Computed values

crystal & symmetry & theory & magnetization M [μ_B/atom] \\
\hline
Cu3V2O8 & P21/c & r2SCAN & 0.00 \\
chalcopyrite CuInTe$_2$ & - & HSE06 & 0.00 \\
hexagonal Al₉Co₂Ce & P6/mmm & r2SCAN & 0.12 \\
YMgH6 & P4/mmm & r2SCAN & 0.00 \\
rhombohedral N$_6$Sc$_5$Ta$_3$ & R-3m, rhombohedral & r2SCAN & 0.00 \\
trigonal Cl$_6$HfSn & P312, trigonal & r²SCAN+rVV10 & 0.00 \\
Yb3Hf2O7 & Cmc21 & HSE06 & 0.00 \\
Na2MnO2 & Cccm & r2SCAN & 0.00 \\